Simulation summary

PBEsol run on Ag2CdGeS2Se2 (Fmm2) finished: G_VRH = 16.11 GPa, Hill Young's modulus E_H = 44.41 GPa, VRH Poisson's ratio = 0.378, longitudinal sound speed in the polycrystalline material = 3.900 km/s, transverse acoustic velocity v_T in polycrystalline form = 1.726 km/s, Debye temperature derived from elastic moduli = 201.3 K